[r2SCAN on HSE06 geometries] wurtzite AlN (space group P63mc), Ir on Al's site, charge -2, spin 1, about C3v symmetry: total spin-up minus spin-down population of the Al atoms = 0.17 electrons, total spin-up minus spin-down population of the Ir atoms = 1.27 electrons, total spin-up minus spin-down population of the N atoms = 0.56 electrons